First-principles data

Formula  Symmetry  Case  Functional  Result
tetragonal intermetallic LaRuSn3  I4mm  -  HSE06 hybrid DFT  density of states N(E) averaged over approximately EF ± 0.2 eV 0.329 states/eV per atom
rhombohedral hexabromodisilane (SiBr3)  R-3  pressure: 4 GPa  SevenNet-l3i5+D3(BJ) (machine-learned potential)  lowest zone-center optical phonon frequency (negative if imaginary) 48.00 1/cm